Simulation summary

- BaGeIrO6 (space group P312), at 300 K: r²SCAN frequency below which heat is carried (50%) 60 cm-1, frequency below which heat is carried (90%) 162 cm-1
- tetragonal Sr₃CaMn₂O₅S₂ (space group I-4m2, tetragonal), 600 K: r²SCAN frequency below which heat is carried (50%) 66 cm-1, frequency below which heat is carried (90%) 292 cm-1
- orthorhombic Ba₃NbP₃O (space group Pnma, orthorhombic), 300 K: r2SCAN+rVV10 frequency below which heat is carried (50%) 32 cm-1, frequency below which heat is carried (90%) 76 cm-1
- Ca3Al2O6 (space group I4/mmm), at 300 K: r²SCAN frequency below which heat is carried (50%) 134 cm-1, frequency below which heat is carried (90%) 468 cm-1
- monoclinic La₅O₂NS₄ (space group C2/m, monoclinic), 300 K: r²SCAN frequency below which heat is carried (50%) 46 cm-1, frequency below which heat is carried (90%) 112 cm-1
- trigonal Sr₃TeS₂ (space group P-3m1, trigonal), 600 K: r2SCAN+rVV10 frequency below which heat is carried (50%) 54 cm-1, frequency below which heat is carried (90%) 116 cm-1
- cubic Ba₂FeSbO₆ (space group Fm-3m, cubic), 300 K: r2SCAN+U frequency below which heat is carried (50%) 78 cm-1, frequency below which heat is carried (90%) 237 cm-1
- rhombohedral ZnZrF₆ (space group R-3, rhombohedral), 300 K: r²SCAN frequency below which heat is carried (50%) 61 cm-1, frequency below which heat is carried (90%) 181 cm-1
- triclinic CoV₂O₆, 600 K: r2SCAN+U frequency below which heat is carried (50%) 71 cm-1, frequency below which heat is carried (90%) 285 cm-1
- tetragonal BiGa₂Se₄ (space group P4/nnc, tetragonal), 600 K: r2SCAN+rVV10 frequency below which heat is carried (50%) 27 cm-1, frequency below which heat is carried (90%) 114 cm-1
- rhombohedral AgMnIn₄S₈ (space group R3m, rhombohedral), 300 K: r²SCAN frequency below which heat is carried (50%) 28 cm-1, frequency below which heat is carried (90%) 99 cm-1
- triclinic Ca₂Co₃O₈ (space group P-1, triclinic), 600 K: r2SCAN+U frequency below which heat is carried (50%) 93 cm-1, frequency below which heat is carried (90%) 240 cm-1
- tetragonal MgMnInO₄ (space group P4₁22, tetragonal), 300 K: r2SCAN+U frequency below which heat is carried (50%) 55 cm-1, frequency below which heat is carried (90%) 118 cm-1
- CaAl2Se4 (space group Cccm), at 300 K: r2SCAN+rVV10 frequency below which heat is carried (50%) 54 cm-1, frequency below which heat is carried (90%) 172 cm-1
- monoclinic K₂Hg₃Ge₂S₈ (space group C2, monoclinic), 300 K: r2SCAN+rVV10 frequency below which heat is carried (50%) 22 cm-1, frequency below which heat is carried (90%) 91 cm-1
- trigonal Rb₂TcF₆ (space group P-3m1, trigonal), 300 K: r²SCAN frequency below which heat is carried (50%) 51 cm-1, frequency below which heat is carried (90%) 223 cm-1